crystal; symmetry; case; theory; E_f [eV/atom]
ordered Rb0.8Li0.2Cl; I4/m; -; r2SCAN+rVV10; -2.18
CsTaAs2; C2/c; -; r2SCAN+rVV10; -0.39
B2 ScAl; -; -; r²SCAN; -0.47
Y2Mn6O9; P-31m; -; r2SCAN+U; -2.46
Sr2Y2As3Cl; R-3m; -; r2SCAN+rVV10; -1.88
HB3O5; P21; -; r²SCAN; -2.22
NdSn4Sb5; R-3m; -; r2SCAN+rVV10; -0.22
Tl3CaBr5; Pnma; without spin polarization; r2SCAN+rVV10; -1.32